Computed values

Si–N bond cleavage in SiF3-NHBH2 (a cluster model of SiBN) by HF together with H3O⁺ in aqueous solution, 3 further explicit waters, etchant at 1 mol/L, its parts already together, associative path by PBE0-D3(BJ)/SMD//B3LYP-D4 (remark: this method missed its lab check; the change with temperature is unreliable; ωB97M-V's Si-N barriers are far below those from measured etch rates) -> log10 of the reaction rate per bond in 1/s from the Eyring equation at 80 °C with the preassociated etchant complex at 1 M 2.5
rhombohedral Sb2Te3 (R-3m), potassium on the antimony site, in the growth that favours it most, with chemical potentials relative to the elements of -2.08 eV for K and -0.27 eV for Sb by r2SCAN+rVV10 with HSE06 band edges (remark: an unsure finite-size correction; not checked against measurements) -> defect formation energy at the valence band maximum (q = -2) 0.66 eV, midgap formation energy 0.23 eV